Q: What does r2SCAN give for monoclinic BeB2O4 (Pc) (temperature: 1200, phases: crystal)?
A: The mean atomic volume of the crystalline phase from first-principles MD at 1200 K is 7.27 Å^3/atom.